Relaxed structures from a DFT study of a free-standing (0001) film of 6 cation layers cut from wurtzite (P63mc) ZnO; 2×2 cell, with 1 × (NH2⁻ added on the positive face and H⁺ added on the negative face) per 36 Å² cell

They can include metastable forms, forms that only their symmetry keeps from distorting, and reference structures, such as a clean host or a free molecule. Many lattices were held, and may come from another functional. Learned potentials proposed many of the starting structures, and made any amorphous part.

A film (3 H, 1 N, 24 O and 24 Zn atoms), relaxed in r2SCAN+rVV10:
52
Lattice="6.4613 0 0 3.2307 5.5957 0 0 0 30.7" pbc="T T F"
H 4.855 4.674 7.006
O 4.854 4.669 7.972
O 8.085 4.685 8.133
O 3.254 1.861 8.166
O 6.456 1.862 8.165
Zn 4.855 0.934 8.49
Zn 1.624 1.024 8.546
Zn 3.16 3.694 8.537
Zn 6.549 3.695 8.538
O 1.624 0.917 10.614
O 3.256 3.751 10.598
O 6.451 3.751 10.598
O 4.855 0.931 10.665
Zn 3.242 1.876 11.05
Zn 6.467 1.876 11.051
Zn 4.853 4.666 11.145
Zn 8.084 4.662 11.073
O 3.239 1.887 13.151
O 6.47 1.888 13.151
O 4.854 4.668 13.182
O 8.085 4.65 13.169
Zn 4.854 0.934 13.577
Zn 1.624 0.951 13.599
Zn 3.241 3.738 13.662
Zn 6.466 3.739 13.662
O 1.624 0.944 15.658
O 4.855 0.922 15.677
O 3.264 3.751 15.75
O 6.447 3.752 15.75
Zn 3.238 1.86 16.131
Zn 6.47 1.86 16.131
Zn 4.855 4.721 16.231
Zn 8.086 4.663 16.174
O 3.23 1.846 18.183
O 6.484 1.847 18.182
O 8.09 4.61 18.276
O 4.858 4.765 18.397
Zn 4.857 0.932 18.644
Zn 3.281 3.684 18.662
Zn 6.436 3.685 18.664
Zn 1.626 1.074 18.889
O 4.862 0.831 20.619
O 3.301 3.675 20.801
O 6.423 3.677 20.802
Zn 8.093 4.556 20.815
Zn 4.861 4.772 20.918
O 1.63 1.086 21.054
Zn 3.423 1.85 21.546
Zn 6.3 1.851 21.545
N 4.862 2.043 23.001
H 4.862 2.906 23.54
H 4.863 1.298 23.694

A film (3 H, 1 N, 24 O and 24 Zn atoms), relaxed in r2SCAN+rVV10:
52
Lattice="6.4613 0 0 3.2307 5.5957 0 0 0 30.8" pbc="T T F"
H 4.833 4.648 6.99
O 4.834 4.646 7.955
O 3.231 1.834 8.102
O 6.437 1.834 8.1
O 8.064 4.656 8.234
Zn 4.834 0.925 8.475
Zn 1.603 1.007 8.525
Zn 3.158 3.654 8.531
Zn 6.51 3.653 8.53
O 1.603 0.894 10.587
O 4.834 0.936 10.643
O 3.255 3.716 10.596
O 6.414 3.715 10.595
Zn 8.065 4.648 10.969
Zn 3.213 1.846 11.068
Zn 6.454 1.846 11.068
Zn 4.835 4.653 11.157
O 8.062 4.635 13.06
O 3.203 1.844 13.165
O 6.461 1.843 13.165
O 4.832 4.651 13.209
Zn 4.832 0.889 13.557
Zn 3.187 3.719 13.605
Zn 6.477 3.718 13.606
Zn 1.601 0.922 13.674
O 4.83 0.871 15.638
O 3.182 3.722 15.665
O 6.478 3.721 15.667
O 1.599 0.909 15.817
Zn 3.271 1.866 16.116
Zn 6.388 1.866 16.117
Zn 4.83 4.579 16.115
Zn 8.061 4.644 16.279
Zn 1.6 0.906 18.221
O 6.421 1.849 18.206
O 3.239 1.851 18.205
O 4.828 4.611 18.205
O 8.058 4.639 18.332
Zn 4.829 0.947 18.819
Zn 3.247 3.685 18.809
Zn 6.409 3.683 18.808
O 4.825 0.931 20.834
O 3.233 3.69 20.827
O 6.416 3.69 20.827
Zn 8.055 4.634 20.956
Zn 3.272 1.876 21.644
Zn 6.377 1.876 21.645
Zn 4.824 4.565 21.641
N 1.594 0.907 22.107
O 4.824 2.774 22.848
H 1.594 0.905 23.133
H 4.823 2.775 23.81
